Computed values

compound  space group  method  electronic DOS in a window of about ±0.4 eV centered on the Fermi energy [states/eV per atom]
Si2CGe  Cm  DFT (r2SCAN)  0.096